Simulation summary

[r²SCAN] Zr2TiAg [P4/mmm]: occupation n_4d per Zr atom = 3.2, centre of gravity of the occupied Zr 4d states with respect to the Fermi energy = -1.40 eV, occupation n_3d per Ti atom = 2.8, centre of gravity of the occupied Ti 3d states with respect to the Fermi energy = -1.17 eV, occupation n_4d per Ag atom = 9.7, centre of gravity of the occupied Ag 4d states with respect to the Fermi energy = -5.32 eV
[r²SCAN] rhombohedral Y-Mn-Rh compound Y₃MnRh₈ [R3m]: occupation n_4d per Y atom = 2.0, centre of gravity of the occupied Y 4d states with respect to the Fermi energy = -2.59 eV, occupation n_3d per Mn atom = 5.4, centre of gravity of the occupied Mn 3d states with respect to the Fermi energy = -3.56 eV, occupation n_4d per Rh atom = 8.3, centre of gravity of the occupied Rh 4d states with respect to the Fermi energy = -2.57 eV
[r2SCAN+rVV10] monoclinic C₂₁H₁₄N₂O₃ [P2₁]: occupation n_2p per N atom = 3.5, occupied N 2p band centre relative to the VBM = -4.93 eV
[r²SCAN] Nb2W3Mo2 [R-3m]: occupation n_4d per Nb atom = 4.2, centre of gravity of the occupied Nb 4d states with respect to the Fermi energy = -2.47 eV, occupation n_5d per W atom = 4.9, centre of gravity of the occupied W 5d states with respect to the Fermi energy = -2.60 eV, occupation n_4d per Mo atom = 5.2, centre of gravity of the occupied Mo 4d states with respect to the Fermi energy = -2.50 eV
[r²SCAN] cubic Co₂HfGe (cobalt hafnium germanide) [Fm3̄m]: occupation n_4p per Ge atom = 3.2, centre of gravity of the occupied Ge 4p states with respect to the Fermi energy = -4.33 eV
[r2SCAN+rVV10] monoclinic SnFrSbTe₃ [P2₁/m]: occupation n_5s per Sn atom = 1.7, occupied Sn 5s band centre relative to the VBM = -6.53 eV, occupation n_5p per Sn atom = 2.2, occupation n_5s per Sb atom = 2.0, occupied Sb 5s band centre relative to the VBM = -8.62 eV, occupation n_5p per Sb atom = 2.6
[r²SCAN] cubic Zr-Ru-Ir-Ga compound ZrRuIrGa [F4̄3m]: occupation n_4d per Zr atom = 2.9, centre of gravity of the occupied Zr 4d states with respect to the Fermi energy = -3.71 eV, occupation n_4d per Ru atom = 7.4, centre of gravity of the occupied Ru 4d states with respect to the Fermi energy = -2.77 eV, occupation n_5d per Ir atom = 8.0, centre of gravity of the occupied Ir 5d states with respect to the Fermi energy = -3.70 eV
[r²SCAN] tetragonal Nb₅Al₂Sb (niobium aluminum antimonide) [I4/mcm]: occupation n_5p per Sb atom = 3.3, centre of gravity of the occupied Sb 5p states with respect to the Fermi energy = -4.26 eV
[r²SCAN] tetragonal Cu-Ga-Al compound CuGaAl₂ [P4/mmm]: occupation n_3p per Al atom = 2.2, centre of gravity of the occupied Al 3p states with respect to the Fermi energy = -4.48 eV
[r²SCAN] tetragonal Cr-Fe compound CrFe [P4/nmm]: occupation n_3d per Cr atom = 5.1, centre of gravity of the occupied Cr 3d states with respect to the Fermi energy = -2.75 eV, occupation n_3d per Fe atom = 6.7, centre of gravity of the occupied Fe 3d states with respect to the Fermi energy = -2.99 eV
[r²SCAN] monoclinic InTaO₃ (indium tantalum oxide) [C2/m]: occupation n_5s per In atom = 1.6, occupied In 5s band centre relative to the VBM = -2.44 eV, occupation n_5p per In atom = 0.7, occupied In 5p band centre relative to the VBM = -2.96 eV, occupation n_5d per Ta atom = 2.3, occupied Ta 5d band centre relative to the VBM = -5.18 eV
[r²SCAN] hexagonal Mg-Pd-Zn compound Mg₅Pd₃Zn [P6₃/mcm]: occupation n_4d per Pd atom = 9.7, centre of gravity of the occupied Pd 4d states with respect to the Fermi energy = -3.14 eV, occupation n_3d per Zn atom = 10, centre of gravity of the occupied Zn 3d states with respect to the Fermi energy = -7.61 eV